Computed values

SnRaLiNaSe4 in I-4 by DD-r2SCANH -> onset of strong absorption (10 per μm) 4.016 eV, reflectance at 589 nm 15.01 %, refractive index at 589 nm 2.265, extinction coefficient at 589 nm 0.000, refractive index at 193 nm 2.653, extinction coefficient at 193 nm 1.692
Li5Si (lithium silicide) in P-62m by MACE-MPA-0 (machine-learned potential) -> volume 16.0 Å³ per atom
CuPS3 in P42/mnm, P = 3 GPa by r²SCAN -> volume 19.2 Å³ per atom
SrCd2F6 in C2/m by HSE -> computed smallest direct gap 6.116 eV
Ge4Sn4S2Te5Se in P2/m, +3% isotropic strain within the (001) plane by PET-OMAD-S (machine-learned potential) -> energy relative to the unstrained cell 8.191 meV/atom, mean in-plane stress, positive in tension 1.692 GPa
La-Zn-Al-Sn compound LaZnAl2Sn in I4mm by HSE -> density of states within about 0.2 eV of the Fermi level 0.425 states/eV per atom
Ga2Ge2O7 in C2/c by r²SCAN -> mean electron effective mass 0.31 electron masses
HfTiMo2O10 in P-1, +0.8% uniaxial strain along [001] by HSE -> mean electron effective mass 0.98 electron masses
La-Ni-Mn-Ga compound La2Ni3MnGa4 in P-4m2 by GGA-PBEsol -> bulk modulus 101 GPa
BiAuF6 (bismuth gold fluoride) in Fm-3m by GGA-PBEsol -> volume 20.3 Å³ per atom
CsCuAs in C2/m, -1.5% biaxial strain in the (100) plane, other dimensions held by r2SCAN+D3(BJ) -> density of states within about 0.2 eV of the Fermi level 0.601 states/eV per atom
Po3As2 in R-3m by DFT-LDA -> volume 29.1 Å³ per atom
InPbGaF6 in P312 by SOGGA11-X -> onset of strong absorption (10 per μm) 5.764 eV, reflectance at 589 nm 5.497 %, refractive index at 589 nm 1.613, extinction coefficient at 589 nm 0.000, refractive index at 193 nm 2.082, extinction coefficient at 193 nm 0.492
Pd4Cu3Ge (palladium copper germanide) in I4/mmm, +2.4% isotropic strain within the (001) plane by GGA-PBEsol -> density of states within about 0.2 eV of the Fermi level 0.331 states/eV per atom, energy relative to the unstrained cell 8.780 meV/atom, mean in-plane stress, positive in tension 4.573 GPa
BAl2N2As in P3m1 by r²SCAN -> density 3.979 g/cm³, mean distance to the nearest neighbour 1.827 Å, lattice constant a 3.201 Å, lattice constant c 15.78 Å, mean distance from the N site to its first shell of neighbours 1.856 Å
Pd7PbAs2 (palladium lead arsenide) in I4/mmm by r²SCAN -> lattice constant a 4.075 Å, lattice constant c 20.29 Å, density 10.86 g/cm³, mean distance to the nearest neighbour 2.580 Å
GaAl3BP5 in Cm, [001] axis strained by +2%, remaining dimensions unchanged by r2SCAN+rVV10 -> computed band gap 1.34 eV
C2CuN2Se2 in C2/m by rVV10 -> net magnetic moment 0.05 μB per atom
Pt6GeSi2 in Cmmm by r²SCAN -> formation energy -0.66 eV per atom
CO2 in Pnma, P = 0.5 GPa by DFT-LDA -> mean electron effective mass 0.99 electron masses
NiSbO2 in C2221, spins alternating (001) planes by HSE -> net magnetic moment 0.00 μB per atom
Ti2Fe3Al in P4/mmm by DFT-LDA (remark: doubtful: the average over energy may be far from the value at the Fermi level itself, and can even change the other way) -> density of states within about 0.2 eV of the Fermi level 0.915 states/eV per atom
Sb2S7 in P-1 by DFT-LDA -> computed smallest direct gap 1.009 eV
Ti-Mo compound TiMo2 in P63/mmc by rMS-RPBEl -> computed band gap 0.00 eV